First-principles data

With r2SCAN meta-GGA, we obtain for In4GaP2As3 (Imm2) a harmonic mean of the directional hole effective masses of 0.092 mₑ.
With PET-MAD-S 1.6 (machine-learned potential), we obtain for InGa2PBi2 (P3m1) a Hill shear modulus of 21.52 GPa, a Young's modulus E in the Hill approximation of 55.57 GPa, a single-crystal elastic constant C11 of 69.16 GPa, a single-crystal elastic constant C12 of 28.15 GPa, a single-crystal elastic constant C13 of 29.12 GPa and a single-crystal elastic constant C33 of 91.19 GPa.
Calculations on Lu4Se3O4 (Amm2) with DFT (PBEsol) (remark: doubtful) yield a harmonic mean of the directional hole effective masses of 0.148 mₑ.
With OFR2, we obtain for InCo2Ti (Fm-3m) a mean density of states in a window of roughly ±0.2 eV centred on EF of 0.396 states/eV per atom, a Fermi-surface average of vF of 3.856 10⁵ m/s, a spin polarization around the Fermi energy of 72.42 % and a max. atomic spin moment ms of 0.732 μB.
With r²SCAN+D3(BJ), we obtain for Zr3S2Se4 (R3) (pressure: 1.5 GPa) (remark: without LO-TO splitting) a maximum zone-center phonon frequency (no LO-TO splitting) of 312 cm^-1.
With r2SCAN meta-GGA, we obtain for NiAu (Pm-3m) (remark: without LO-TO splitting) a maximum zone-center phonon frequency (no LO-TO splitting) of 202 cm^-1.
With DFT (PBEsol), we obtain for Na2Mg2AsBi (P4mm) a unit-cell edge length a of 4.532 Å, a unit cell dimension c of 7.476 Å, a density ρ of 4.094 g/cm3 and a mean nearest-neighbour distance of 2.883 Å.
Calculations on Ba4AsBrCl4 (Cm) with optB86b-vdW (remark: doubtful: it includes the strain energy of another functional's geometry) yield an energy of mixing ΔE_mix (reference states: Ba4AsBr5 and Ba4AsCl5, both in space group Immm) of 2.780 meV atom⁻¹.
Calculations on Bi4Al3In (Cm) (lattice parameters set to InAl3Sb4 values) with r2SCAN meta-GGA yield a lowest zone-centre optic mode frequency (negative when imaginary) of 17.39 cm^-1.
Calculations on CdK2GeSe4 (I-42m) with PET-OMat-S (machine-learned potential) yield a Hill shear modulus of 10.03 GPa, a Young's modulus E in the Hill approximation of 25.82 GPa, a single-crystal elastic constant C11 of 33.12 GPa, a single-crystal elastic constant C12 of 13.09 GPa, a single-crystal elastic constant C13 of 7.47 GPa and a single-crystal elastic constant C33 of 64.45 GPa.
Calculations on GaYTe3 (Cmc2_1) with r²SCAN+D3(BJ) yield a calculated band gap of 0.69 eV.
Calculations on InSbS4 (I-4) with r2SCAN meta-GGA yield a calculated band gap of 2.28 eV.